DFT results

[PET-OMAD-S (machine-learned potential)] AgCa2 [Pnma]: volume = 31.9 Å³/atom
[PBEsol] ZrCr4Se8 [P-3m1]: volume = 19.4 Å³/atom
[PBEsol] Bi4Sc5Se [I4/m]: volume = 24.9 Å³/atom
[MACE-MPA-0 (machine-learned potential)] CoIr2Ru2 [R3m]: volume = 13.7 Å³/atom